Computed values

With HISS, we obtain for chlorine incorporated on the oxygen sublattice in cuprite Cu2O (μ_tot(q = 0) = 1 μB, μ_tot(q = -1) = 0 μB, q = -1 in a metastable atomic configuration) (remark: it has rearranged away from the named sites; one charge is never the lowest (negative U); this method missed its lab check) a (0/−) charge transition level above the VBM of 1.90 eV and a (0/−) charge transition level below the CBM of 0.96 eV.

Calculations on ruthenium incorporated on the titanium sublattice in antiferrodistortive TiSrO3 (overall spin moment 2 μB when the defect charge is 0, 1 μB when it is -1) with DD-r²SCAN (remark: depends on the cell's size; may include a distortion of the host itself) yield a (0/−) charge transition level above the VBM of 2.58 eV and a (0/−) charge transition level below the CBM of 1.17 eV.

Calculations on rhodium incorporated on the lead sublattice in galena (PbS) with DD-RSH-CAM (remark: spin-orbit coupling matters here, and is left out; less sure for a partly filled d or f shell; a charge may not be stable; this method missed its lab check) yield a (0/−) charge transition level above the VBM of 0.53 eV and a (0/−) charge transition level below the CBM of 0.06 eV.

Calculations on chromium incorporated on the indium sublattice in cubic Al3InAs4 (P-43m) (alloy with ordered site occupancies) with DD-RSH-CAM (remark: less sure for a partly filled d or f shell; this method missed its lab check) yield a (0/−) charge transition level above the VBM of 0.70 eV and a (0/−) charge transition level below the CBM of 1.56 eV.

Calculations on O on P's site in Ga3AlP4 (P-43m) (an ordered alloy) with HSE (remark: a charge may not be stable; this method missed its lab check) yield a (+/0) charge transition level above the VBM of 1.47 eV, a (+/0) charge transition level below the CBM of 0.81 eV, a (0/−) charge transition level above the VBM of 1.50 eV and a (0/−) charge transition level below the CBM of 0.79 eV.

Calculations on the oxygen interstitial in monoclinic BiSbTe3 (P2/m) (alloy with ordered site occupancies) with r²SCAN+rVV10 with HSE06 band edges (remark: an unsure finite-size correction; a lower state may be missing; spin-orbit coupling matters here, and is left out; this method missed its lab check) yield a (0/2−) charge transition level above the VBM of 0.27 eV and a (0/2−) charge transition level below the CBM of 0.34 eV.

With HSE, we obtain for interstitial Cl in MgZn7Se8 (F-43m) (an ordered alloy) (remark: a lower state may be missing; the host's gap may be too narrow; this method missed its lab check) a (+/−) charge transition level above the VBM of 1.40 eV and a (+/−) charge transition level below the CBM of 1.10 eV.

Calculations on iodine incorporated on the tellurium sublattice in rhombohedral Bi3SbTe6 (R-3m) (atomically ordered alloy, substitution at the 3a Wyckoff site, 6 neighbouring Bi atoms, average site–Bi distance 3.26 Å) with r²SCAN+rVV10 with HSE06 band edges + a hydrogenic model with r²SCAN's band mass (remark: spin-orbit coupling matters here, and is left out; this method missed its lab check) yield a (+/0) charge transition level above the VBM of 0.70 eV and a (+/0) charge transition level below the CBM of 0.00 eV.

Calculations on Nb on Zn's site in zinc-blende ZnS (F-43m) with HSE (remark: less sure for a partly filled d or f shell; a charge may not be stable; the host's gap may be too narrow) yield a (3+/2+) charge transition level above the VBM of 0.22 eV and a (3+/2+) charge transition level below the CBM of 3.16 eV.

With HISS, we obtain for manganese incorporated on the yttrium sublattice in cubic Y2O3 (Ia-3) (Y site, CN = 6 (O), d_avg = 2.28 Å, M = 4 μB (q = 0), 5 μB (q = -1)) (remark: this method missed its lab check) a (0/−) charge transition level above the VBM of 3.04 eV and a (0/−) charge transition level below the CBM of 3.38 eV.

With HSE, we obtain for silver incorporated on the aluminum sublattice in cubic Al4Sb3As (P-43m) (alloy with ordered site occupancies) (remark: spin-orbit coupling matters here, and is left out; less sure for a partly filled d or f shell) a (0/−) charge transition level above the VBM of 0.41 eV, a (0/−) charge transition level below the CBM of 1.02 eV, a (−/2−) charge transition level above the VBM of 0.91 eV and a (−/2−) charge transition level below the CBM of 0.51 eV.

Calculations on molybdenum incorporated on the aluminum sublattice in AlN (overall spin moment 2 μB when the defect charge is +1, 1 μB when it is 0) with HSE (remark: the spin is unsure) yield a (+/0) charge transition level above the VBM of 3.75 eV and a (+/0) charge transition level below the CBM of 1.85 eV.

With r²SCAN+rVV10, we obtain for Al/arsenene (adatom on a free-standing β-phase monolayer) (remark: such values missed their lab check) a (+/0) charge transition level above the VBM of 0.87 eV, a (+/0) charge transition level below the CBM of 1.05 eV, a (+1/0) transition level referenced to vacuum of -4.80 eV, a (0/−) charge transition level above the VBM of 1.67 eV, a (0/−) charge transition level below the CBM of 0.25 eV and a (0/-1) transition level referenced to vacuum of -4.00 eV.

With HSE06 + a hydrogenic model with r²SCAN's band mass, we obtain for zirconium incorporated on the bismuth sublattice in rhombohedral Bi2Se3 (remark: spin-orbit coupling matters here, and is left out; less sure for a partly filled d or f shell; this method missed its lab check) a (+/0) charge transition level above the VBM of 0.84 eV and a (+/0) charge transition level below the CBM of 0.00 eV.

Calculations on boron incorporated on the gallium sublattice paired with a nitrogen vacancy defect in GaN (overall spin moment 0 μB when the defect charge is +3, 1 μB when it is +2) with r²SCAN (remark: one charge is never the lowest (negative U); this method missed its lab check) yield a (3+/2+) charge transition level above the VBM of 0.27 eV and a (3+/2+) charge transition level below the CBM of 2.10 eV.

With HSE, we obtain for magnesium incorporated on the boron sublattice in h-BN (P63/mmc) (overall spin moment 1 μB when the defect charge is 0, 0 μB when it is -1) (remark: it has rearranged away from the named sites) a (0/−) charge transition level above the VBM of 1.84 eV and a (0/−) charge transition level below the CBM of 3.70 eV.

Calculations on Si on As's site next to Si on As's site in zinc-blende GaAs (F-43m) (in its lowest form at each charge) with r²SCAN yield a (0/−) charge transition level above the VBM of 0.03 eV, a linear pressure coefficient of ε(0/-1) − E_VBM of 0 meV/GPa and a pressure coefficient of E_C − ε(0/-1) of 110 meV/GPa.

Calculations on C on Si's site in beta-Si3N4 (P63/m) (net spin 0 μB at charge -2 and 1 μB at charge -3) with r²SCAN (remark: one charge is never the lowest (negative U); this method missed its lab check) yield a (2−/3−) charge transition level above the VBM of 4.62 eV and a (2−/3−) charge transition level below the CBM of 0.37 eV.

With HSE, we obtain for magnesium incorporated on the titanium sublattice paired with yttrium incorporated on the titanium sublattice in anatase (TiO2) (ground-state structure at each charge state q) (remark: the pair may not be bound; its two charges lie on unlike sites or axes; not checked against measurements) a (−/3−) charge transition level above the VBM of 1.50 eV, a linear pressure coefficient of ε(-1/-3) − E_VBM of -3 meV/GPa and a pressure coefficient of E_C − ε(-1/-3) of 1 meV/GPa.

With HSE, we obtain for lithium incorporated on the aluminum sublattice in Al2MgO4 spinel (Fd-3m) (remark: the host's gap may be too narrow) a (+/0) charge transition level above the VBM of 0.77 eV, a (+/0) charge transition level below the CBM of 6.41 eV, a (0/−) charge transition level above the VBM of 1.49 eV, a (0/−) charge transition level below the CBM of 5.69 eV, a (−/2−) charge transition level above the VBM of 1.81 eV and a (−/2−) charge transition level below the CBM of 5.38 eV.

Calculations on Bi on Al's site in In3AlAs4 (P-43m) (an ordered alloy) with HSE (remark: spin-orbit coupling matters here, and is left out) yield a (+/0) charge transition level above the VBM of 0.70 eV and a (+/0) charge transition level below the CBM of 0.34 eV.

Calculations on N on O's site next to Zr on Al's site in alpha-Al2O3 (R-3c) (in its lowest form at each charge) with r²SCAN (remark: its two charges lie on unlike sites or axes; not checked against measurements) yield a (+/0) charge transition level above the VBM of 1.41 eV, a linear pressure coefficient of ε(+1/0) − E_VBM of -2 meV/GPa and a pressure coefficient of E_C − ε(+1/0) of 52 meV/GPa.

With DD-r²SCAN, we obtain for a gold substitutional paired with the sodium interstitial in Si (ground-state structure at each charge state q) (remark: the spin is unsure) a (0/−) charge transition level above the VBM of 0.75 eV, a linear pressure coefficient of ε(0/-1) − E_VBM of 7 meV/GPa and a pressure coefficient of E_C − ε(0/-1) of -24 meV/GPa.

With HISS, we obtain for interstitial N in monoclinic ZrO2 (P21/c) (net spin 0 μB at charge -1 and 1 μB at charge -2) (remark: one charge is never the lowest (negative U); this method missed its lab check) a (−/2−) charge transition level above the VBM of 5.19 eV and a (−/2−) charge transition level below the CBM of 0.95 eV.

Calculations on selenium incorporated on the fluorine sublattice in α-AlF3 with r²SCAN with HSE06 band edges (remark: an unsure finite-size correction; the carriers may be the host's own; a charge may not be stable; the host's gap may be too narrow; this method missed its lab check) yield a (5+/4+) charge transition level above the VBM of 0.41 eV, a (5+/4+) charge transition level below the CBM of 10.11 eV, a (4+/3+) charge transition level above the VBM of 1.13 eV and a (4+/3+) charge transition level below the CBM of 9.38 eV.

With DD-RSH-CAM + a hydrogenic model with r²SCAN's band mass, we obtain for erbium incorporated on the hafnium sublattice in CdI2-type HfS2 (remark: this method missed its lab check; 4f levels left out) a (0/−) charge transition level above the VBM of 0.03 eV and a (0/−) charge transition level below the CBM of 2.04 eV.

With r²SCAN+rVV10 with HSE06 band edges + a polaron self-interaction correction, we obtain for lithium incorporated on the magnesium sublattice in cubic CdMg3Te4 (P-43m) (alloy with ordered site occupancies) (remark: spin-orbit coupling matters here, and is left out; a charge may not be stable; the host's gap may be too narrow; this method missed its lab check) a (0/−) charge transition level above the VBM of 0.58 eV and a (0/−) charge transition level below the CBM of 2.18 eV.

Calculations on gold incorporated on the germanium sublattice in triclinic Ge4Se3S (P-1) (ordered alloy, Wyckoff 2i, site coordination 1 S + 2 Se, d_avg = 2.53 Å) with HSE (remark: spin-orbit coupling matters here, and is left out; may be too deep; less sure for a partly filled d or f shell; a charge may not be stable) yield a (−/3−) charge transition level above the VBM of 1.24 eV and a (−/3−) charge transition level below the CBM of 0.22 eV.

Calculations on an Sr atom inserted into amorphous Si2N2O (averaged over the lowest-energy site in each cell) with HSE06 on r²SCAN geometries (remark: not checked against measurements; a learned potential made the glass; the guest binds to a flaw of the glass in some cells) yield a (2+/0) charge transition level above the VBM of 2.38 eV.

Calculations on tin incorporated on the arsenic sublattice in cubic Al8SbAs7 (F-43m) (ordered-alloy host, Wyckoff position 24g, coordinated by 4 Al atoms (mean bond length 2.47 Å)) with G₀W₀@r²SCAN + r²SCAN relaxation energies (remark: not converged with the cell's size; not checked against measurements) yield a (0/−) charge transition level above the VBM of 0.87 eV.

With HISS, we obtain for an indium–oxygen divacancy in bixbyite In2O3 (Ia-3) (In site, CN = 6 (O), d_avg = 2.19 Å, M = 1 μB (q = +2), 0 μB (q = +1)) (remark: one charge is never the lowest (negative U); this method missed its lab check) a (2+/+) charge transition level above the VBM of 2.10 eV and a (2+/+) charge transition level below the CBM of 1.45 eV.

With DD-RSH-CAM, we obtain for rhodium incorporated on the titanium sublattice in tetragonal TiPbO3 (P4mm) (remark: less sure for a partly filled d or f shell; a lower state may be missing) a (−/2−) charge transition level above the VBM of 2.23 eV, a (−/2−) charge transition level below the CBM of 1.63 eV, a (2−/3−) charge transition level above the VBM of 3.35 eV and a (2−/3−) charge transition level below the CBM of 0.51 eV.